Crystal & Symmetry & Theory & Result \\
\hline
CaZrPt$_{2}$Al intermetallic & I$\bar{4}$m2, tetragonal & PET-OMAD-S (machine-learned potential) & polycrystalline shear modulus in the Voigt-Reuss-Hill approximation 23.42 GPa; E$_{Hill}$ 65.57 GPa; second-order elastic constant C$_{11}$ 117.8 GPa; second-order elastic constant C$_{12}$ 102.7 GPa; second-order elastic constant C$_{13}$ 93.13 GPa; second-order elastic constant C$_{33}$ 184.5 GPa \\
ordered In$_{0.25}$Ga$_{0.75}$Te$_{0.25}$Se$_{0.75}$ & Cm, monoclinic & rVV10 & polycrystalline shear modulus in the Voigt-Reuss-Hill approximation 14.91 GPa; E$_{Hill}$ 37.89 GPa; polycrystalline Poisson's ratio ν (Hill average) 0.271 \\
strontium lanthanum tantalum oxide Sr$_{2}$LaTaO$_{6}$ & C2/m, monoclinic & SevenNet-0 (machine-learned potential) & polycrystalline shear modulus in the Voigt-Reuss-Hill approximation 47.70 GPa; E$_{Hill}$ 126.4 GPa; polycrystalline Poisson's ratio ν (Hill average) 0.325; polycrystalline longitudinal elastic wave velocity v$_{l}$ 5.392 km/s; S-wave velocity of the polycrystalline material 2.746 km/s; elastic-constant Debye temperature T$_{D}$ 367.3 K \\
Cs$_{2}$SbOF$_{5}$ & I4mm, tetragonal & SevenNet-l3i5 (machine-learned potential) & polycrystalline shear modulus in the Voigt-Reuss-Hill approximation 4.98 GPa; E$_{Hill}$ 13.18 GPa; second-order elastic constant C$_{11}$ 18.23 GPa; second-order elastic constant C$_{12}$ 9.77 GPa; second-order elastic constant C$_{13}$ 9.39 GPa; second-order elastic constant C$_{33}$ 18.71 GPa \\